First-principles data

| crystal | symmetry | case | method | remark | net magnetization [μB/atom] | observed |
|---|---|---|---|---|---|---|
| Al5 Fe2 Ta1 Ti1 | Cm, no. 8 | - | optPBE-vdW | - | 0.18 | - |
| GdScCu4 | Pmna | - | HSE12s | - | 1.26 | - |
| PrFe2C2 | I4/mmm | - | DFT-PBEsol | - | 0.31 | - |
| C1 Ge2 Mn2 Zr2 | I4/mmm, no. 139 | - | DFT-PBEsol | - | 0.30 | - |
| Bi2 Li1 O6 Ru1 | R3, no. 146 | - | DFT-HSE06 | not the ground state | 0.30 | - |
| Fe1 Pb1 | P6/mmm, no. 191 | spins up-up-down | optPBE-vdW | - | 0.34 | - |
| Co1 Ir2 Zr4 | R-3m, no. 166 | - | DFT-PBEsol | - | 0.13 | - |
| Cr1 S4 Se2 V2 | P3m1, no. 156 | +2.25% biaxial strain in the (0001) plane | r²SCAN+rVV10 | - | 0.43 | - |
| thortveitite-type manganese pyroarsenate | - | spins ferromagnetic | rSCAN | - | 0.91 | - |
| Fe2 Ge8 Ni1 Pt1 | Immm, no. 71 | - | DFT-r2SCAN | - | 0.18 | - |
| Cl1 In2 O4 Sm1 | P4/mmm, no. 123 | on the lattice of SmBi2O4Cl | DFT-HSE06 | - | 0.62 | - |
| CuAu-type NiPt | - | - | DFT-PBEsol | - | 0.48 | NiPt (disordered, Fm-3m): saturation moment per atom 0.25 μB (disordered, vibrating sample magnetometer) |
| Mn1 Sb1 Sr1 Zn1 | P4/nmm, no. 129 | - | DFT-r2SCAN | not the ground state | 0.82 | - |
| Co4 Ni3 Pt1 | P2/m, no. 10 | - | DFT-r2SCAN | - | 1.26 | - |
| Cu1 Mn1 Rb1 Te2 | I-4m2, no. 119 | -1.2% uniaxial strain along [001] | DFT-HSE06 | - | 1.00 | - |
| Ni8 Zn1 | I4/mmm, no. 139 | - | DFT-r2SCAN | - | 0.51 | - |